Calculated properties

aqueous cleavage of the Si-Si bond of Si(OSiH3)(SiH3)(OH)-SiH3 (a cluster model of silicon with oxygen) by water, 3 further explicit waters, in pure water, associative path
functional: PBE0-D3(BJ)/SMD//B3LYP-D4
remark: this method missed its lab check; in ωB97M-V/SMD it lies below a neighboring minimum, so is no barrier from that side
Gibbs energy of the first transition state relative to the separated reactants (Si-O forms and 2 H transfers, 25 °C): 74.9 kJ/mol
Gibbs energy of the third transition state relative to the separated reactants (H transfer, 25 °C): 64.7 kJ/mol

removal of SH from gaseous ScCl2(SH) to leave ScCl2
functional: B2GP-PLYP-D3(BJ)//ωB97X-D3(BJ)
remark: not checked against measurements
bond dissociation energy at 0 K: 4.10 eV

the gas-phase protolysis SiH2I2 + HCl → SiHClI2 + H2
functional: ωB97M-V//ωB97X-D3(BJ)
reaction enthalpy at 298 K: -76.4 kJ/mol
Gibbs energy of reaction at 100 °C and 1 bar: -68.9 kJ/mol
Gibbs energy of reaction at 200 °C and 1 bar: -67.1 kJ/mol
Gibbs energy of reaction at 300 °C and 1 bar: -65.5 kJ/mol
Gibbs energy of reaction at 400 °C and 1 bar: -64.1 kJ/mol

bond scission in adsorbed H2O2 to give 2 OH* on Ir(111)
functional: optB88-vdW//rev-vdW-DF2
remark: the same calculation in rev-vdW-DF2 missed its lab check
activation barrier from the adsorbed reactant: 0.07 eV
energy of the transition state relative to the gas-phase reactant: -0.60 eV

Sn substituting for Ni at the Σ3 (112)[1-10] symmetric tilt grain boundary in CsCl-type NiAl, 1.24 solute atoms per nm²
functional: r2SCAN meta-GGA
shortest Sn-Ni distance: 2.48 Å
shortest Sn-Al distance: 2.63 Å
Bader charge of the Sn solute: -1.01 e
expansion normal to the boundary, relative to the clean one: 0.09 Å

baddeleyite (ZrO2), vacancy on the oxygen sublattice adjacent to zirconium-site aluminum, charge +1, on the O site with 3 Zr at 2.05 to 2.16 Å, atom: O with 1 Al at 1.92 Å and 2 Zr at 2.05 to 2.09 Å, 1.9 Å from the defect
functional: HSE06 ΔSCF on r2SCAN geometries
remark: such values missed their lab check
core-level O 1s binding-energy shift (relative to the same site in the perfect crystal): 0.34 eV
core-level O 1s binding-energy shift (relative to the mean over O's sites in the perfect crystal): 0.09 eV

amorphous In-Ga-Zn-O (In:Ga:Zn = 1:1:2), O atom (bonded to 1 In, 1 Ga and 1 Zn; 2.97 Å from the defect) at interstitial H (charge +1; as a hydroxyl; nearest metals Ga at 2.5 Å, Zn at 2.6 Å, Zn at 2.6 Å, Ga at 2.7 Å and In at 2.7 Å)
functional: r2SCAN meta-GGA
remark: such values missed their lab check; a learned potential made the glass
quadrupole coupling C_Q of ¹⁷O: 5.06 MHz
field-gradient asymmetry η: 0.34

amorphous In-Ga-Zn-O (In:Ga:Zn = 4:1:1), In atom (bonded to 5 O; 3.93 Å from the defect) at an O vacancy (charge +2; the missing O was bonded to 2 In and 2 Ga; nearest metals Ga at 2.2 Å, In at 2.3 Å, In at 2.5 Å, Ga at 2.8 Å and Zn at 3.3 Å)
functional: LAK on r2SCAN geometries
remark: such values missed their lab check, which had only other elements; a learned potential made the glass; includes a lasting rearrangement of the glass
quadrupole coupling C_Q of ¹¹⁵In: 200 MHz

amorphous In-Ga-Zn-O (In:Ga:Zn = 2:1:3), Ga atom (bonded to 4 O at 1.84 to 1.86 Å), defect-free, quenched sample 2
functional: r2SCAN meta-GGA
remark: such values missed their lab check; a learned potential made the glass
quadrupole coupling C_Q of ⁷¹Ga: -8.1 MHz
field-gradient asymmetry η: 0.37

bond scission of adsorbed CH3CH2NHCH3 that gives CH3CHNHCH3* and H* on ruthenium (10-15)
functional: harmonic transition-state theory on RPBE//rev-vdW-DF2
log10 of the forward rate constant in s⁻¹ (200 °C): 8.3
log10 of the forward rate constant in s⁻¹ (300 °C): 9.1
log10 of the forward rate constant in s⁻¹ (400 °C): 9.6
log10 of the backward rate constant in s⁻¹ (300 °C, per site at unit coverages): 4.6
log10 of the reaction probability per collision from the gas (300 °C): -3.1

zinc-blende SiGe in F-43m, interstitial F, an ordered alloy, charge -1, atom: Si with 1 F at 1.85 Å and 4 Ge at 2.41 to 2.52 Å, 1.8 Å from the defect
functional: PBEsol ΔSCF on r2SCAN geometries
remark: such values missed their lab check; one k-point can split like atoms by about 0.3 eV; the frozen core may make Si's shifts 10 to 20% too large
core-level Si 2p binding-energy shift (relative to the perfect crystal): 0.03 eV

non-crystalline InGaZnO4 formed by cooling at 270 kelvin per picosecond, O atom (bonded to 2 Ga and 1 Zn; 2.99 Å from the defect) at an O vacancy holding two H (charge 0; as two H on metals; the missing O was bonded to 2 In and 1 Ga; nearest metals Ga at 1.8 Å, In at 2.3 Å, Zn at 2.8 Å, In at 2.9 Å and Zn at 3.5 Å)
functional: r2SCAN meta-GGA
remark: not checked against measurements; a learned potential made the glass; includes a lasting rearrangement of the glass; with the core hole its sign may differ
initial-state O 1s binding-energy shift (relative to its element's mean in the defect-free film): 0.05 eV
initial-state O 1s binding-energy shift (relative to the same atom without the defect): 0.02 eV

substitutional N on the O site in amorphous In-Zn-O (In:Zn = 5:1), at an O site originally bonded to In at 2.06 Å, In at 2.13 Å, In at 2.24 Å, Fermi level at the conduction band minimum, against ½N2 and ½O2
functional: HSE06 (relaxed in HSE06)
remark: a learned potential made the glass; not checked against measurements, and a related check on crystals missed; one site in one model; includes a lasting rearrangement of the glass
formation energy (charge +1): 4.21 eV

amorphous In-Ga-Zn-O (In:Ga:Zn = 1:3:2)
functional: HSE06 hybrid DFT
remark: a learned potential made the glass
share of the highest filled state on In: 1 %
share of the highest filled state on Ga: 1 %
share of the highest filled state on Zn: 12 %
share of the highest filled state on O: 85 %

layered hexagonal AlN (layers constrained to be planar) co-doped with 8.33% Zn on the cation sublattice and 8.33% O on the anion sublattice, stress-free, one quasi-random Al44Zn4N44O4 cell
functional: r2SCAN+rVV10
effective coordination number of O: 3.9
mean bond length of O: 1.961 Å

second transition state in the aqueous cleavage of the Si-O bond of Si(NH2)3-OSiH3 (a cluster model of silicon oxynitride) by HF with H3O⁺, 3 further explicit waters, etchant at 1 mol/L, its parts already together, associative path; at this point: 2 H transfers
functional: ωB97M-V/SMD//B3LYP-D4
Si-O Wiberg bond order (bond to the leaving group): 0.66
intrinsic atomic orbital charge on the central Si: 1.81 e
intrinsic atomic orbital charge on the leaving O: -1.02 e

amorphous Al2O3 with 7.2 OH per nm², reaction OH* + AcOH → OAc* + H2O (AcOH = acetic acid), 1.11 nm² cell
functional: r2SCAN+rVV10
remark: one patch of a glass that a learned potential made; the slab has a lower form
Bader charge of the reacting Al atom at the transition state: 2.59 e
Bader charge of the reacting H atom at the transition state: 0.65 e

the aqueous cleavage of the Si-O bond of Si(CH3)2-O in the ring Si(CH3)2O(SiH2O)2 (a cluster model of a low-k organosilicate) by water, 3 further explicit waters, in pure water, an alternative to the lowest path found, associative path
functional: ωB97M-V/C-PCM//B3LYP-D4
remark: this method missed its lab check
Gibbs energy barrier at 25 °C (largest rise from the reactants or any minimum reached first): 143.7 kJ/mol

monoclinic (P21/c) HfO2 with Al on 6.25% of the cation sites and Nb on 6.25% of the cation sites, clamped to the polar phase's (001) plane at -2% biaxial strain, in its own lowest orientation, one quasi-random Hf28Al2Nb2O64 cell
functional: r2SCAN+rVV10
remark: not checked against measurements
shortest edge of the pseudocubic cell: 4.879 Å
middle edge of the pseudocubic cell: 5.130 Å
longest edge of the pseudocubic cell: 5.307 Å

aqueous reaction Si(NH2)F2-NH2 + F⁻ (Si–N cleavage, SiN_x cluster model), 3 further explicit waters, etchant at 1 mol/L, associative path
functional: LC-ωPBE-D3(BJ)/SMD//B3LYP-D4
remark: this method missed its lab check
Gibbs energy of the reactant complex relative to the separated reactants (25 °C): 45.8 kJ/mol
Gibbs energy of the first transition state relative to the separated reactants (Si-O forms, 25 °C): 50.1 kJ/mol
Gibbs energy of the first intermediate relative to the separated reactants (adduct, 25 °C): 38.8 kJ/mol
Gibbs energy of the second transition state relative to the separated reactants (2 H transfers, 25 °C): 50.6 kJ/mol
Gibbs energy of the second intermediate relative to the separated reactants (adduct, 25 °C): 29.3 kJ/mol
Gibbs energy of the third intermediate relative to the separated reactants (adduct, 25 °C): -8.8 kJ/mol

Si, substitutional zinc adjacent to substitutional zinc, charge 0, spin 1, about D3d symmetry, nucleus: Si with 4 Si at 2.35 to 2.36 Å, 3.8 Å from the atom with the most spin, mean of 12 alike
functional: PBEsol on HSE06 geometries
remark: the ground state is unsure; probably depends on the cell's size
net spin on the atom (in its Voronoi cell): 0.018 electrons

Er-substituted AlN in the zinc blende structure, with an Er cation site fraction of 16.7%, stress-free, one quasi-random Al40Er8N48 cell
functional: DFT (PBEsol)
remark: the same calculation in HSE06 missed its lab check; 4f levels left out
calculated band gap (counting any defect levels): 2.87 eV

amorphous HfO2 with 6.7 OH per nm², reaction Hf(NMe2)4 → HfC8H24N4(H)* (in which the surface's O-H bond parts, with what it took from the surface in brackets; Hf(NMe2)4 = tetrakis(dimethylamido)hafnium) at a full inhibitor layer of trimethoxy(propyl)silane (bound by Si(nPr)(OMe)3 + H* → SiC5H13O2* + CH4O; 2.5 per nm²), 1.19 nm² cell, gas at 10 Pa
functional: transition-state theory on rev-vdW-DF2//r2SCAN+rVV10
remark: not checked against measurements; an unconfirmed saddle; one patch of a glass that a learned potential made; with estimated vibrations
Arrhenius activation energy of the reaction from the adsorbed state (250 °C): 1.27 eV
log10 of the rate constant of the reaction from the adsorbed state in s⁻¹ (250 °C): -2.4
log10 of the reverse rate constant in s⁻¹ (250 °C): 11.6
log10 of the forward rate per site in s⁻¹, ignoring the reverse reaction (250 °C): -12.9

TiN in Fm-3m, Hf on Ti's site at the coherent twin boundary through the cations on (111)
functional: r2SCAN meta-GGA
Bader charge of Hf (on the site nearest the fault plane): 1.98 e
distance from Hf to its nearest atom (on the site nearest the fault plane): 2.196 Å
Bader charge of Hf (far from the fault): 2.18 e
distance from Hf to its nearest atom (far from the fault): 2.16 Å
relaxation volume (far from the fault): 5.0 Å³

amorphous In-Ga-Zn oxide (In:Ga:Zn = 4:2:3), O atom (bonded to 2 In and 2 Zn; 3.08 Å from the defect) at an O vacancy holding one H (charge -1; as H on metal; the missing O was bonded to 3 In and 1 Zn; nearest metals In at 1.9 Å, In at 2.2 Å, In at 2.2 Å, In at 2.4 Å and Zn at 2.9 Å)
functional: HSE06 on r2SCAN geometries
remark: such values missed their lab check; a learned potential made the glass; it may ionize in a larger cell; metals trap two of the electrons, and in HSE06 such forms are almost never as stable as charge +1
quadrupole coupling C_Q of ¹⁷O: 3.13 MHz

reaction Co(Me-amd)* + H* → Co* + HMe-amd* on Si-terminated CoSi2(111), HMe-amd: N,N'-dimethylacetamidine, Me-amd: N,N'-dimethylacetamidinate
functional: r2SCAN+rVV10//rev-vdW-DF2
remark: the same calculation in rev-vdW-DF2 missed its lab check; only an estimate, as no saddle converged
activation barrier from the separately adsorbed reactants: 0.99 eV

single Mo adatom on the W_0.75Sn_0.25 top layer of W(110)
functional: DFT (PBEsol)
remark: not checked against measurements; the added element's arrangement is assumed
hopping diffusion barrier in the easiest direction: 1.905 eV
barrier for exchange with a surface atom: 2.104 eV

bare Cu(111) surface, Si atom (in C3H9Si; bonded to 3 C, and to 2 Cu of the surface) of the adsorbed product of the step SiMe3(NMe2) → SiMe3* + NMe2*, coverage 1.14 per nm²
functional: r2SCAN+rVV10
remark: the product may have lower forms
shortest bond length Si-C: 1.89 Å
longest bond length Si-C: 1.90 Å
shortest bond length Si-Cu (to the surface): 2.48 Å
longest bond length Si-Cu (to the surface): 2.59 Å
height above the adsorbate-free surface's top heavy atom: 2.2 Å

pristine Co(0001), bis(cyclopentadienyl)cobalt adsorbed, 0.84 nm² cell, gas at 10 Pa
functional: transition-state theory on r2SCAN+rVV10
remark: crowded by its periodic images; the adsorbed molecule has a nearly broken bond
log10 of the equilibrium fractional coverage by the intact molecule, ignoring reactions (250 °C): 0.0

neutral Ne atom interacting with a neutral Hf atom in vacuum, lowest electronic state found, spin-unrestricted
functional: scalar-relativistic r2SCAN
net number of unpaired spins (2.4 Å apart): 2
net number of unpaired spins (2.6 Å apart): 2
net number of unpaired spins (2.8 Å apart): 2
net number of unpaired spins (3 Å apart): 2
net number of unpaired spins (3.25 Å apart): 2

the gas-phase ion-pair formation e⁻ + SiH2Cl2 → SiHCl2⁺ + H⁻ + e⁻
functional: r2SCAN-D4//ωB97X-D3(BJ)
remark: not checked against measurements
thermochemical threshold energy at 0 K: 10.92 eV

HF2⁻-mediated Ge–Ge scission of GeH(SiH3)2-GeH3 (a cluster representing SiGe) in aqueous medium, 3 further explicit waters, etchant at 1 mol/L, direct path with no adduct
functional: LC-ωPBE-D3(BJ)/SMD//B3LYP-D4
remark: this method missed its lab check; no saddle was found, so a constrained structure stands in for it; a structure keeps a stray imaginary mode
Gibbs energy of the second transition state relative to the separated reactants (Ge-O forms and H transfer, 25 °C): 172.3 kJ/mol